## α-cristobalite SiO2(101) with 4.9 Q3 silanols (single Si-OH) per nm², reaction O-Hf(MeCp)2(OMe)* + H2O → O-Hf(MeCp)2(OH)* + MeOH (co-reactant's ligand exchange; following O-H* + Hf(MeCp)2Me(OMe) → O-Hf(MeCp)2(OMe)* + CH4; the grafted Hf is bonded to one O of the surface), A = 1.63 nm² per surface cell
rev-vdW-DF2//r²SCAN+rVV10 results
remark: not checked against measurements
pre-reaction adsorption energy, negative when bound: -0.70 eV
reaction energy after desorption of the gaseous product, relative to the separated reactants: 0.06 eV
E_rxn at the most stable site found (separated products vs. separated reactants): -0.07 eV
reaction energy excluding product desorption (separated reactants to adsorbed products): -0.05 eV
desorption energy E_des (gaseous product): 0.11 eV

## Cl-terminated Si(100)-(2×1) (one Cl per dimer atom), etch step (*O)2(*SiCl)SiCl + HCl(g) → (*O)(*SiCl)SiCl2 + *OH (HCl breaking the Si-O back bond; O inserted in two of its back bonds), simulation cell of 1.18 nm²
HSE06-D3(BJ)//r²SCAN+rVV10 with a CCSD(T) cluster correction results
remark: not checked against measurements
initial-state adsorption energy E_ad (negative for binding): -0.15 eV
ΔE (separated reactants → product): 0.46 eV

## clean Si(001)-(2×1), reaction Si3H8(g) → SiH(SiH3)2* + H* (dissociative adsorption; SiH(SiH3)2 goes to the Ge atom and H to the Si atom) at neighbouring atoms of two dimers in one row (bare Si and bare Ge), A = 2.36 nm² per surface cell
r²SCAN+rVV10 results
remark: not checked against measurements
pre-reaction adsorption energy, negative when bound: -0.76 eV